First-principles data

## Pb2SnMg2Se5 [I4mm]
PBEsol results
E_f: -0.74 eV atom⁻¹